First-principles data

Q: What does r2SCAN+SOC give for Pd replacing Si in K2NiF4-type Ca2SiO4 in I4/mmm, #139 (1 out of 5) (remark: doubtful: it includes the strain energy of another functional's geometry)?
A: The substitution energy is 8.33 eV.

Task: estimate the r2SCAN+D3(BJ)-ATM+SOC result for Ga replacing Ir (site 1 of 2) in orthorhombic NbIr in Pmma, #51 (1 out of 12) (remark: doubtful: it includes the strain energy of another functional's geometry).
Answer: substitution energy 0.44 eV

Task: estimate the hybrid DFT (HSE06) result for Pt replacing Pd in monoclinic CaPdSi in P21/c, #14 (1 out of 8).
Answer: substitution energy -0.58 eV

Task: estimate the SG4 result for Zn substituting for In in MgPt2In in P4/mmm (1 in 8).
Answer: substitution energy -0.18 eV